According to SevenNet-0 (machine-learned potential), tetragonal NaBGeO<sub>4</sub> in I-4 has a shear modulus (Hill average) of 43.48 GPa, a Young's modulus (Hill average) of 110.9 GPa, an elastic constant C11 of 155.5 GPa, an elastic constant C12 of 41.41 GPa, an elastic constant C13 of 57.72 GPa and an elastic constant C33 of 117.3 GPa.
According to r2SCAN, the (111) surface of Ba2MgH6 in Fm-3m (9.2 Å film) has an ionization energy of 4.06 eV.
At the r2SCAN+D3(BJ) level, the point defect Ta<sub>Ti</sub> in monoclinic titanium aluminum chloride TiAl<sub>2</sub>Cl<sub>8</sub> in C2/c (substitution level 1/4) shows a net spin moment of the cell of 9 μB and a largest spin moment on one atom of 1.869 μB.
At the PBEsol level, monoclinic titanium tantalum selenide TiTaSe<sub>4</sub> in C2/m shows a mean distance from Ta to its 6 nearest neighbours of 2.553 Å.
According to HSE12s, P substituting for N (site 1 of 3) in ScHf4N5 in C2/m (1 in 15) has a density of states within about 0.4 eV of the Fermi level of 0.232 states/eV per atom.
According to r2SCAN, Zr substituting for Ta in TaWMoCo9 in R3m (1 in 4) has a density of states within about 0.4 eV of the Fermi level of 0.839 states/eV per atom.
At the LDA level, the (10-10) surface of UCuGa in P63/mmc (11.9 Å film) shows a calculated band gap of 0.00 eV.
At the PBEsol level, Ti substituting for Mo (site 1 of 2) in β-MgMoO4 in C2/m (1 in 4) shows a net spin moment of the cell of 2 μB and a largest spin moment on one atom of 0.513 μB.
At the MACE-MPA-0 (machine-learned potential) level, tetragonal scandium cobalt antimonide ScCo<sub>4</sub>Sb<sub>2</sub> in P4<sub>2</sub>/mnm shows a bulk modulus of 143 GPa.
According to PBEsol, the (001) surface of Sr2Bi3 in Pnna (9.9 Å film) has a density of states within about 0.2 eV of the Fermi level of 0.506 states/eV per atom.
According to MACE-MPA-0 (machine-learned potential), tetragonal intermetallic Mg<sub>3</sub>PtPd<sub>2</sub> in P4/mmm (remark: doubtful: it relaxed to a cell whose proportions differ from the given one's by over 8%) has an elastic constant C44 of 61.92 GPa and a Poisson's ratio (Hill average) of 0.359.
At the HSE06 level, tetragonal calcium rhodium gallium germanide CaRh<sub>2</sub>GaGe in P4/nmm shows a calculated band gap of 0.00 eV.
According to r2SCAN, the point defect Li<sub>Cu</sub> in monoclinic intermetallic Ba<sub>3</sub>Au<sub>4</sub>Cu<sub>2</sub> in C2/m (substitution level 1/6) has a density of states within about 0.4 eV of the Fermi level of 0.423 states/eV per atom.
According to HSE06, Ta2TeSe2 in Pm has a calculated band gap of 0.00 eV.
According to r2SCAN, the neutral point defect V<sub>Pt</sub> (site 5 of 5) in tetragonal intermetallic WPt<sub>14</sub>Pd in P4/mmm (32-atom simulation cell, with respect to the elemental phases) has a defect formation energy of 1.07 eV.
At the MACE-MPA-0 (machine-learned potential) level, the rhombohedral intermetallic Mn<sub>3</sub>Sn<sub>2</sub>(10-11) surface in R-3m (17.8 Å slab) (remark: not the ground state) shows a surface energy of 0.97 J/m2.
At the vdW-DF-cx level, V5W4Cr in P4/mmm shows a density of states within about 0.2 eV of the Fermi level of 0.861 states/eV per atom.
At the r2SCAN level, tetragonal neptunium rhodium germanide NpRh<sub>2</sub>Ge<sub>2</sub> in I4/mmm shows a density of states within about 0.4 eV of the Fermi level of 0.621 states/eV per atom, a spin polarisation near the Fermi level of 31.64 % and a largest spin moment on one atom of 3.862 μB.
According to HSE06, monoclinic erbium silver tungsten oxide ErAgW<sub>2</sub>O<sub>8</sub> in C2/m has a calculated gap between filled and empty levels of 4.416 eV and a largest spin moment on one atom of 2.960 μB.
At the r2SCAN level, monoclinic HoH<sub>2</sub>O<sub>2</sub>Cl in P2<sub>1</sub>/m shows a largest spin moment on one atom of 3.904 μB.
At the HSE06 level, the point defect Sb<sub>Si</sub> in cubic CsKSiH<sub>6</sub> in F-43m (substitution level 1/8) (remark: doubtful) shows a net spin moment of the cell of 1 μB.
According to PBEsol, Sc2Pt2Ga3Al in Cm (remark: without LO-TO splitting) has a top optical phonon of 344 cm-1.
According to r2SCAN, B substituting for O in cubic perovskite SrFeO3 in Pm-3m (1 in 24) (remark: doubtful) has a substitution energy of -0.68 eV.
According to r2SCAN+rVV10, the orthorhombic BaHOBr(010) surface in Pnma (4.3 Å slab) has an electron affinity of 1.91 eV.